crystal & space group & system & method & remark & result \\
\hline
monoclinic Pd$_7$Se$_2$ & P2$_1$/c & - & LDA & - & density of states within about 0.4 eV of the Fermi level 0.572 states/eV per atom \\
monoclinic PdNi$_4$ & C2/m & - & LDA & - & density of states within about 0.4 eV of the Fermi level 1.642 states/eV per atom; spin polarisation near the Fermi level -60.11 %; largest spin moment on one atom 0.705 μB \\
tetragonal Hf$_2$Ni$_2$Sn & P4/mbm & - & PBE & - & density of states within about 0.4 eV of the Fermi level 0.473 states/eV per atom \\
monoclinic In$_2$GaAl$_3$As$_6$ & C2/m & - & LDA & - & density of states within about 0.4 eV of the Fermi level 0.380 states/eV per atom \\
hexagonal SbNbS$_4$ & P$\bar{6}$m2 & tungsten at the niobium position ($\mathrm{W_{Nb}}$), 8.33% W-doped & vdW-DF & - & density of states within about 0.4 eV of the Fermi level 0.522 states/eV per atom \\
Mg14AgSb & P-6m2 & neutral Mg interstitial, 32-atom cell & LDA & - & density of states within about 0.4 eV of the Fermi level 0.346 states/eV per atom \\
orthorhombic NbTa$_2$Si$_6$ & C222 & - & r2SCAN & - & density of states within about 0.4 eV of the Fermi level 0.289 states/eV per atom \\
Hf3Zr2N5 & Immm & - & r2SCAN & - & density of states within about 0.4 eV of the Fermi level 0.298 states/eV per atom \\
rhombohedral Zr$_2$W$_2$C$_3$ & R3m & chlorine at the carbon position ($\mathrm{Cl_{C}}$) (site 2 of 3), on 1 of 12 sublattice sites & vdW-DF-C09 & - & density of states within about 0.4 eV of the Fermi level 0.383 states/eV per atom \\
tetragonal WMoC & I$\bar{4}$m2 & - & r2SCAN & - & density of states within about 0.4 eV of the Fermi level 0.387 states/eV per atom \\
trigonal GeSi$_3$C$_3$Sn & P3m1 & neutral carbon on the silicon site ($\mathrm{C_{Si}}$) (site 1 of 3), calculated in a cell of 32 atoms & PBEsol & - & density of states within about 0.4 eV of the Fermi level 0.135 states/eV per atom \\
orthorhombic Ti$_2$NbN$_3$ & Pmmm & carbon at the nitrogen position ($\mathrm{C_{N}}$) (site 3 of 4), 8.33% C-doped & LDA & - & density of states within about 0.4 eV of the Fermi level 0.433 states/eV per atom \\
rock-salt chromium nitride & - & molybdenum at the chromium position ($\mathrm{Mo_{Cr}}$), on 1 of 16 sublattice sites & PBEsol & not the ground state & density of states within about 0.4 eV of the Fermi level 0.844 states/eV per atom; spin polarisation near the Fermi level 41.47 %; net spin moment of the cell 28.48 μB; largest spin moment on one atom 1.871 μB \\
tetragonal Nb$_3$B$_2$ & P4/mbm & oxygen at the boron position ($\mathrm{O_{B}}$), on 1 of 12 sublattice sites & PBEsol & - & density of states within about 0.4 eV of the Fermi level 0.345 states/eV per atom \\
trigonal Zr$_6$C$_5$N & P$\bar{3}$1m & - & PBEsol & - & density of states within about 0.4 eV of the Fermi level 0.265 states/eV per atom; shear modulus (Hill average) 139.5 GPa; Young's modulus (Hill average) 349.9 GPa; highest zone-centre vibration of the computed cell 673.9 cm⁻¹ \\
hexagonal TaNb$_5$N$_6$ & P$\bar{6}$ & - & PBEsol & doubtful & density of states within about 0.4 eV of the Fermi level 0.143 states/eV per atom \\